Calculated properties

Task: estimate the r²SCAN with a full core hole result for an O atom (neighbours Ga at 1.85 Å (which has 4 O), Ga at 1.85 Å (4 O), In at 2.15 Å (5 O)) in In-Ga-Zn oxide (amorphous, 2:2:1 metal atomic ratio) (non-defective cell, melt-quench realization 4, spectrum broadened by 1 eV, photon energies calibrated using the experimental ZnO peak) (remark: not checked against measurements; a learned potential made the glass).
Answer: O K-edge absorption cross section at the 1st of 4 peaks 1.05 Mb, X-ray absorption cross-section σ at the 2nd of 4 O K-edge peaks 0.92 Mb, σ$_{abs}$ at the 3rd of 4 O K-edge peaks 0.72 Mb and peak absorption cross section σ$_{peak}$ at the oxygen K edge (4th peak out of 4) 0.43 Mb

Task: estimate the r²SCAN + defect scattering theory result for osmium at a substitutional site in Rh (No. 225).
Answer: residual resistivity increase per at.% of defects, dilute limit 0.957 μΩ cm per at.%

Q: What does r²SCAN-D4//ωB97X-D3(BJ) give for the gas-phase dissociative ionization e⁻ + Zr(NEtMe)2 → Zr(NEtMe)⁺ (rearranged) + NEtMe + 2 e⁻ (remark: not checked against measurements; a ground state's spin is unsure)?
A: The reaction threshold energy from thermochemistry at 0 K is 9.23 eV.

Q: What does r2SCAN give for a Ga atom (bonded to 4 O; 3.32 Å from the defect) at an O vacancy holding two H (charge +2; as one H on metal and a hydroxyl; the missing O was bonded to 1 Ga and 2 Zn; nearest metals Ga at 1.8 Å, Zn at 2.5 Å, Zn at 2.8 Å, In at 3.1 Å and Ga at 3.7 Å) in low-density a-InGaZnO$_4$ (ρ = 4.75 g/cm³) (remark: such values missed their lab check; a learned potential made the glass)?
A: The quadrupole interaction constant C_Q of the ⁷¹Ga nucleus is 20.2 MHz and the quadrupole asymmetry parameter η is 0.74.

Task: estimate the r²SCAN-D4/SMD//B3LYP-D4 result for the aqueous cleavage of the Si-N bond of Si(NH2)2-NH in the ring Si(NH2)2NH(SiH2NH) (a cluster model of silicon nitride) by water (extra explicit H2O: 3, medium: pure water, mechanism: associative) (remark: this method missed its lab check).
Answer: Gibbs free energy of association of the separated reactants into the reactant complex at 25 °C 10.9 kJ/mol, relative Gibbs energy of TS1 (Si-O bond forming and H transfer, 25 °C, separated reactants taken as zero) 61.1 kJ/mol, ΔG(INT1, adduct) at 25 °C relative to separated reactants -30.4 kJ/mol, Gibbs energy ΔG of transition state 2 (transfer of hydrogen) relative to the infinitely separated reactants at 25 °C -26.6 kJ/mol, relative Gibbs energy of the adduct INT2 (25 °C, separated reactants as zero) -32.0 kJ/mol and Gibbs free energy of the product complex relative to the separated reactants at 25 °C -111.0 kJ/mol

Task: estimate the HSE06 ΔSCF result for an O atom (bonded to 3 Si at 1.74 to 1.80 Å; 0.1 Å from the defect's centre; 3.0 Å into the amorphous Si4O5N2 from the interface) at an N vacancy (charge +1; 3.0 Å into the amorphous Si4O5N2 from the interface) in a stack of Si4O5N2 on Si(001) (remark: atoms' shifts narrowly missed their lab check; one small model of the interface; atoms move off their sites).
Answer: O 1s binding energy shift relative to the average inside the defect-free amorphous Si$_4$O$_5$N$_2$ 2.23 eV

Q: What does r²SCAN on HSE06 geometries give for C on O's site next to F on O's site in monoclinic HfO2 (P21/c) (charge 0, spin 1/2, on the O site with 4 Hf at a mean 2.20 Å and the O site with 3 Hf at a mean 2.08 Å, about C1 symmetry, nucleus: Hf with 6 O at 2.06 to 2.25 Å and 1 C at 2.24 Å, 2.24 Å from the atom with the most spin) (remark: this charge is never the stable one)?
A: The atomic spin population (Voronoi partitioning) is 0.030 electrons.

Q: What does B2GP-PLYP-D3(BJ)//ωB97X-D3(BJ) give for the gas-phase dissociative ionization e⁻ + MoBr4 → MoBr3⁺ + Br + 2 e⁻ (remark: not checked against measurements)?
A: The reaction threshold energy from thermochemistry at 0 K is 11.51 eV.

Q: What does r2SCAN give for a near-interface Si vacancy in SiO$_2$/Si$_{0.75}$Ge$_{0.25}$(001) with the Si$_{0.75}$Ge$_{0.25}$ strained to match Si (Si$_{0.75}$Ge$_{0.25}$ side of interface 2, d = 3.3 Å, NN = 1 Ge + 3 Si) (remark: one site in one model; one charge is only metastable; a nearby site is lower; a lower state of another sort isn't counted; not converged with the cell's size; the same calculation in HSE06 missed its lab check)?
A: The (+1/0) charge transition level above the VBM of Si$_{0.75}$Ge$_{0.25}$ is -0.31 eV.

Task: estimate the HSE06 result for Cu on Si's site in 4H-SiC (P63mc) (4H polytype, charge -2, spin 1/2, on the hexagonal site of Si, about Cs symmetry, nucleus: Si with 4 C at 1.85 to 1.91 Å, 3.05 Å from the atom with the most spin, mean of 2 alike).
Answer: atomic spin population (Voronoi partitioning) 0.013 electrons, N$_s$↑ − N$_s$↓ in the atom's PAW sphere -0.001 electrons, PAW-sphere p spin population of the atom -0.001 electrons and d-orbital spin population in the atom's PAW sphere 0.008 electrons

Q: What does ωB97M-V/C-PCM//B3LYP-D4 give for the aqueous cleavage of the Si-O bond of Si(OH)3-OCH3 (a cluster model of deposited SiO2) by F⁻ (3 further explicit waters, etchant at 1 mol/L, associative path) (remark: this method missed its lab check)?
A: The ΔG‡ at 25 °C (maximum rise in G from the reactants or any prior minimum) is 62.9 kJ/mol and the log₁₀(k$_{TST}$/s⁻¹) per bond (25 °C, [etchant] = 1 M) is 1.8.

Task: estimate the HSE06 result for C on O's site next to interstitial Cu in α-quartz SiO2 (P3221) (charge 0, spin 1/2, about C1 symmetry, nucleus: O with 2 Si at 1.60 to 1.63 Å, 2.77 Å from the atom with the most spin).
Answer: ¹⁷O Fermi contact term -16.5 MHz, electron–nuclear dipolar coupling constant T for ¹⁷O (A∥ = A$_{iso}$ + 2T) -3.70 MHz, nuclear quadrupole coupling constant of ¹⁷O -5.03 MHz, η 0.21, atomic spin population (Voronoi partitioning) 0.024 electrons and N$_s$↑ − N$_s$↓ in the atom's PAW sphere 0.002 electrons

Q: What does rev-vdW-DF2 give for the band of the Ge-H stretch of GeH bonded to three Ge (one mode per cell) at the reacting site before the step AsH3(g) → AsH2* + H* (at two bonded surface atoms (bare Ge and bare Ge)) on otherwise hydrogen-covered germanium (110) face (slab model with a cell area of 1.4 nm²) (remark: not checked against measurements)?
A: The IR intensity per cell with the field normal to the surface is 14 km/mol.

Task: estimate the detailed balance with unit sticking on r²SCAN+rVV10//rev-vdW-DF2 result for SiHF$_3$ bound to the silicon-terminated (10$\bar{1}$1) face of hexagonal-phase MoSi$_2$ (remark: the same calculation in rev-vdW-DF2 missed its lab check on binding energies).
Answer: log10 of the rate constant for desorption in s⁻¹ at 200 °C 12.8, log10 of the rate constant for desorption in s⁻¹ at 300 °C 13.1 and log10 of the rate constant for desorption in s⁻¹ at 400 °C 13.2

Task: estimate the HSE06 ΔSCF on r²SCAN+rVV10 geometries result for a Si atom (bonded to 2 H, and to N of the surface) of intact adsorbed SiH2 on β-Si$_3$N$_4$(0001) termination carrying 6.0 NH$_2$ + 6.0 NH per nm² (coverage 0.67 × 10¹⁴ cm⁻²) (remark: its lab check passed, but had no case like this).
Answer: Si 2p3/2 XPS binding energy referred to the vacuum level of the surface before adsorption and calibrated to a single measured peak 103.26 eV and ΔE$_B$(Si 2p3/2) relative to the substrate line -1.42 eV

Task: estimate the B2GP-PLYP-D3(BJ)//ωB97X-D3(BJ) result for gaseous PH(NH2) (name: amidohydridophosphorus) (remark: not checked against measurements).
Answer: negative-ion vertical detachment energy 0.88 eV